First-principles data

PBEsol predicts that the (1 1 0) surface plane of strontium lead telluride (Sr3PbTe4) in No. 123 (13.1 Å film) has a computed E_g of 1.68 eV. HSE06 predicts that an intermetallic Rh2Sn(1 1 0) slab in No. 62 (5.0 Å film) has a computed E_g of 0.00 eV. HSE06 predicts that an intermetallic MnFe2Co8Ni(0 1 0) slab in No. 35 (10.5 Å film) has a computed E_g of 0.00 eV. HISS predicts that the (001) surface of CdSnGe2O6 in C2/c (7.9 Å film) has a computed E_g of 2.85 eV.